Crystal & Symmetry & Case & Functional & Surface energy [J/m²] \\
\hline
Bi2 Hf6 Mn1 & P6̄2m & (112̄0) surface plane & r²SCAN & 1.45 \\
Li3Be2(PO4)F4 & I-4 & (110) surface & r²SCAN & 0.74 \\